Simulation summary

Ni5CuGe2 [Pbam, no. 55], Al_{Ge} center, on 1 of 8 sublattice sites
functional: SOGGA11
remark: doubtful: it includes the strain energy of another functional's geometry
ΔE_sub: -0.7 eV

Pd7Ge [Fm-3m, no. 225], Sn_{Ge} center, on 1 of 4 sublattice sites
functional: SCAN+rVV10
remark: doubtful: it includes the strain energy of another functional's geometry
ΔE_sub: -0.5 eV

Na2PdS2 [Cmc2_1, no. 36], Ca_{Na} center (7-fold site), on 1 of 12 sublattice sites
functional: HSE06
remark: doubtful: it includes the strain energy of another functional's geometry
ΔE_sub: -0.9 eV

orthorhombic ZnSiN2, Au_{Si} center, on 1 of 8 sublattice sites
functional: LDA
remark: doubtful: it includes the strain energy of another functional's geometry
ΔE_sub: 9.8 eV

B2 PdCu [Pm-3m, no. 221], Rh_{Cu} center, on 1 of 16 sublattice sites
functional: PBEsol
ΔE_sub: 1.1 eV

ordered In0.375Ga0.5Al0.125Sb [Pm, no. 6], Ge_{Sb} center (site 1 of 8), on 1 of 16 sublattice sites
functional: HSE06
remark: doubtful: it includes the strain energy of another functional's geometry
ΔE_sub: 1.0 eV

ZnMoO4 [P2/c, no. 13], Au_{Mo} center, on 1 of 4 sublattice sites
functional: r²SCAN
ΔE_sub: 10.6 eV

Cu3AsS4 [I-42m, no. 121], Ge_{As} center, on 1 of 4 sublattice sites
functional: HSE06
remark: doubtful: it includes the strain energy of another functional's geometry
ΔE_sub: -0.7 eV

IrBiS [Pca2_1, no. 29], Sn_{Bi} center, on 1 of 8 sublattice sites
functional: SevenNet-0 (machine-learned potential)
ΔE_sub: -0.7 eV

Ba4Nb2O9 [P6_3/m, no. 176], Sn_{Nb} center, on 1 of 4 sublattice sites
functional: N12
ΔE_sub: 6.3 eV

CaPd2Zn2 [P4/mbm, no. 127], Ag_{Pd} center, on 1 of 12 sublattice sites
functional: vdW-DF-cx
remark: doubtful: it includes the strain energy of another functional's geometry
ΔE_sub: 1.2 eV

Pt2S3 [C2/m], Se substituting for S (site 3 of 3), 1 in 18
functional: r²SCAN
remark: doubtful: it includes the strain energy of another functional's geometry
ΔE_sub: 0.1 eV

CsLaTe2 [R3m], Bi substituting for Te (site 1 of 2), 1 in 14
functional: r²SCAN+D4
ΔE_sub: 2.8 eV

4Hb-TaS2, Mg_{Ta} center (site 1 of 2), on 1 of 12 sublattice sites
functional: SevenNet-0 (machine-learned potential)
remark: doubtful: it includes the strain energy of another functional's geometry
ΔE_sub: 0.6 eV

WCr4Ga [F-43m, no. 216], Pb_{Ga} center, on 1 of 4 sublattice sites
functional: WC
remark: doubtful: it includes the strain energy of another functional's geometry
ΔE_sub: 2.4 eV

Sc5SbTe4 [I4/m, no. 87], Br_{Te} center, on 1 of 12 sublattice sites
functional: BEEF-vdW
remark: doubtful: it includes the strain energy of another functional's geometry
ΔE_sub: 0.3 eV

ordered W0.75Mo0.25S0.5SeTe0.5 [P3m1, no. 156], P_{Se} center (site 3 of 4), on 1 of 12 sublattice sites
functional: rev-vdW-DF2
ΔE_sub: 1.0 eV

D019 Ni3In, Au_{Ni} center, on 1 of 18 sublattice sites
functional: r²SCAN
ΔE_sub: 0.2 eV

BaYAgTe3 [Cmcm, no. 63], As_{Te} center (3-fold site), on 1 of 18 sublattice sites
functional: PET-MAD-S 1.6 (machine-learned potential)
ΔE_sub: 1.3 eV

chalcopyrite AgInSe2 [I-42d, no. 122], Sc_{Ag} center, on 1 of 10 sublattice sites
functional: AM05
remark: doubtful: it includes the strain energy of another functional's geometry
ΔE_sub: -1.2 eV

Ti3Ta4NbC4 [P3m1], Hf substituting for Nb, 1 in 4
functional: r²SCAN+SOC
remark: doubtful: it includes the strain energy of another functional's geometry
ΔE_sub: 0.0 eV

Ga3N2P [P3m1], In substituting for Ga (next to 1 N), 1 in 12
functional: LDA
remark: doubtful: it includes the strain energy of another functional's geometry
ΔE_sub: 1.4 eV

Cd3HgSe2Te2 [Pm], Sb substituting for Se (next to 3 Cd and 1 Hg), 1 in 8
functional: PBEsol
ΔE_sub: 1.7 eV

Zr3CN2 [P-6m2, no. 187], P_{N} center (site 1 of 2), on 1 of 12 sublattice sites
functional: PBEsol
ΔE_sub: 2.9 eV

PbSnS2 [R-3m, no. 166], In_{Sn} center, on 1 of 7 sublattice sites
functional: r²SCAN+rVV10
ΔE_sub: 0.1 eV

wurtz-stannite Ag2CdSiS4, Sn_{Si} center, on 1 of 4 sublattice sites
functional: PBEsol
ΔE_sub: 1.0 eV

Sc3Te4 [Pbam], S substituting for Te (4-fold site), 1 in 16
functional: HSE06
ΔE_sub: -0.9 eV

Sc2Zr3Zn2 [R3m, no. 160], Mg_{Zn} center (next to 4 Sc, 3 Zn and 4 Zr), on 1 of 8 sublattice sites
functional: HSE06
ΔE_sub: 0.7 eV

Heusler Co2MnGa [Fm-3m], Au substituting for Ga, 1 in 8
functional: PET-OMat-S (machine-learned potential)
ΔE_sub: 2.0 eV

B2 TiRu [Pm-3m, no. 221], Be_{Ru} center, on 1 of 16 sublattice sites
functional: PBEsol
ΔE_sub: 1.5 eV

Ti3Ta3Ge4 [C2], Si substituting for Ge (site 2 of 3), 1 in 12
functional: vdW-DF3-opt1
remark: doubtful: it includes the strain energy of another functional's geometry
ΔE_sub: -0.4 eV

RbEuS2O8 [C2/c], Br substituting for O (site 2 of 4), 1 in 32
functional: MACE-MPA-0 (machine-learned potential)
ΔE_sub: 1.7 eV